Simulation summary

compound & symmetry & functional & magnetic moment [μB/atom] \\
\hline
orthorhombic CoNi$_5$RuPt$_5$ & #47 & r2SCAN & 0.88 \\